DFT results

Task: estimate the r²SCAN result for Ti5Ru4Au [P4/mmm].
Answer: EFG V_zz (Au) -3.72 ×10²¹ V/m², EFG asymmetry parameter η at the Au site 0.00, abs(C_Q) for Au 49.1 MHz and position of the highest-frequency peak in the gold NQR spectrum 24.6 MHz

Q: What does r²SCAN + spin-orbit coupling give for CrMn2FeN [P4/mmm]?
A: The Cr orbital moment for magnetization along the c axis is -0.020 μB, the Mn orbital moment for magnetization along the c axis is 0.006 μB, the Fe orbital moment for magnetization along the c axis is 0.043 μB, the orbital moment μ_L of Cr for spins parallel to the a axis is -0.018 μB and the orbital moment μ_L of Mn for spins parallel to the a axis is 0.010 μB.